With r²SCAN, we obtain for CoCrO₄ (110) [Cmcm, orthorhombic] (thickness t = 8.9 Å) an ionization potential (IP) of 5.28 eV. With PBEsol, we obtain for Ba₂H₃N₃Sr₄ [C2/m, monoclinic] a CBM effective mass of 0.54 m0. With MACE-MPA-0 (machine-learned potential), we obtain for AgCoY₂ [P4/mmm, tetragonal] a second-order elastic constant C44 of 29.36 GPa, a VRH Poisson's ratio of 0.308, a longitudinal wave velocity of the polycrystalline aggregate of 4.094 km/s, an aggregate shear-wave velocity V_S of 2.158 km/s and an elastic Debye temperature θ_D of 257.2 K. Calculations on Ga₃O₆Ti [R3, rhombohedral] with r²SCAN yield a net spin moment of 0.10 Bohr magnetons per atom. With HSE06, we obtain for CuHfTi [I4mm, tetragonal] (remark: doubtful: it includes the strain energy of another functional's geometry) a ΔH_f of -0.09 eV atom⁻¹. With LDA, we obtain for a (001) film of Ru2Co3 (about 13 Å thick ({110} on the underlying cubic axes), with Ir for the outermost Ru) a net spin moment of 0.78 Bohr magnetons per atom. With PBEsol+DMFT, we obtain for a (001) surface slab of NiPd₄ (film thickness ~9 Å, {100}-oriented with respect to the parent cubic axes, Au in place of the outermost Pd) a calculated band gap E_g of 0.00 eV. With optB86b-vdW, we obtain for Sb_Mn in MnO₆Y₂Zn [C2/m, monoclinic] (1 of 4 replaced) (remark: doubtful: it includes the strain energy of another functional's geometry) a ΔE_sub of 2.25 eV.